Simulation summary

## Sr$_{6}$CaZr(BO$_{3}$)$_{6}$ (#148), neutral V$_{\mathrm{Sr}}$ defect, strontium-rich environment
DFT-r2SCAN results
formation energy: 10.0 eV